Computed values

- La5O2NS4 in C2/m: r²SCAN volume 22.2 Å3/atom
- RbHf4Ta2N9 (001) in P-1, #2: r²SCAN (remark: may be polar) surface energy γ 0.71 J/m2
- Cs3W2Si2N8 (100) in Pmm2, #25: r²SCAN (remark: perhaps lowered by a distortion) surface energy γ 0.72 J/m2
- LaIrO3 in Pnma, #62, H in an interstitial position: r2SCAN, against HSE06's band edges donor level below the CBM 1.14 eV, trap depth of the deepest defect level, relative to the nearest band edge 1.14 eV, acceptor CTL w.r.t. VBM 1.16 eV, H⁺ interstitial formation energy at the valence band edge 0.87 eV
- KBa2IrO6 in P21/c, #14: r2SCAN+rVV10 volume 16.0 Å3/atom
- Mn13Ge2 (100) in P-1, #2: r²SCAN work function Φ 4.40 eV
- Ti3CrC4 in C2/m, #12: r²SCAN volume 9.8 Å3/atom
- Li4Ca2Cu6As4S13 in I-42m, #121: HSE net magnetic moment μ 0.00 μB/atom
- V11S21 in R-3, #148: r²SCAN volume 18.5 Å3/atom
- Al3PS3 in Pmn21, #31: HSE calculated lowest direct bandgap 2.63 eV
- RbAsN2 in I-42d: r²SCAN volume 15.5 Å3/atom
- ZnMnTeO6 in P321, #150: r2SCAN+U shear modulus 86 GPa, E 224 GPa
- WB6O12 in R-3, #148: r²SCAN net magnetic moment μ 0.00 μB/atom
- AcAl4 in I4/mmm, #139: r²SCAN volume 22.4 Å3/atom
- Ca2Zr3O8 in C2/m, (100) surface: the study of adsorption in HSE06+D4 (starting from r2SCAN's structures) F adsorption energy (HSE06+D4) 1.93 eV
- Ga4Si3P3N13 in P-43n, #218: r²SCAN formation energy per atom -0.78 eV/atom
- Na2BiCu4O8 in P2/c, #13: r²SCAN (remark: the magnetic order is undecided) maximum atomic magnetic moment μ_max 0.33 μB, magnetisation μ0M 0.06 T, spin polarization ratio at the Fermi energy (absolute value) 85 %, energy advantage of parallel spin alignment over the best alternative arrangement -0.1 meV per magnetic atom
- SrSi(BO3)2 in Ibam, #72: r2SCAN, with faces that a learned potential relaxed and DFT didn't nanoparticle formation energy ΔEf at a size of 5 nm, using slab models relaxed only with a machine-learned interatomic potential -2.838 eV/atom
- GaTiO3F in P4/m, #83: r²SCAN net magnetic moment μ 0.00 μB/atom
- Ta3SbO9 (001) in P21/m, #11: HSE06, as a correction to r2SCAN HSE06 E_vac − E_VBM at the most stable surface 6.91 eV, EA (HSE06) 3.21 eV
- SrRu2Sb2 (001) in I4/mmm, #139: r²SCAN surface energy γ 0.65 J/m2
- LaMnTi2O6 in Pmc21, #26, neutral O vacancy defect: r²SCAN change in net magnetic moment per vacancy 0.06 μB
- LuMn26Co27 in Pm-3m, #221: GGA-PBEsol maximum atomic magnetic moment μ_max 2.77 μB, magnetisation μ0M 2.00 T, spin polarization ratio at the Fermi energy (absolute value) 80 %, energy advantage of parallel spin alignment over the best alternative arrangement 39 meV per magnetic atom
- Zr4SiCN4 in R3m, #160: r²SCAN ρ_calc 6.47 g/cm³, E_hull (compound itself excluded from the hull) 78 meV atom⁻¹, crystal binding energy relative to isolated atoms 6.97 eV/atom, electronic density of states at the Fermi level N(EF) 0.07 per eV per atom